Computed values

1. monoclinic ZrO2, Nb_Zr-Cl_O pair, charge -1, spin 1/2, on the O site with 3 Zr at a mean 2.09 Å, about C1 symmetry, nucleus: Zr with 7 O at 2.06 to 2.30 Å, 3.4 Å from the atom with the most spin: HSE06 (remark: hardly checked against measurements for such a metal; the isotropic part is numerically unsure by about 3 MHz; the isotropic part lacks core polarization) principal ⁹¹Zr hyperfine value (smallest in size) -4.68 MHz, principal ⁹¹Zr hyperfine value (middle in size) -5.90 MHz, principal ⁹¹Zr hyperfine value (largest in size) -6.37 MHz
2. HfZrO4 (space group Pc), W_Hf-C_O pair, polar orthorhombic phase, Hf and Zr in alternate (001) planes, charge -1, spin 1/2, on the O site with 1 Hf and 2 Zr at a mean 2.11 Å, about C1 symmetry, nucleus: Zr with 7 O at 2.04 to 2.24 Å, 3.41 Å from the atom with the most spin: HSE06 (remark: hardly checked against measurements for such a metal; the isotropic part is numerically unsure by about 3 MHz; the isotropic part lacks core polarization) principal ⁹¹Zr hyperfine value (smallest in size) -12.2 MHz, principal ⁹¹Zr hyperfine value (middle in size) -13.7 MHz, principal ⁹¹Zr hyperfine value (largest in size) -14.4 MHz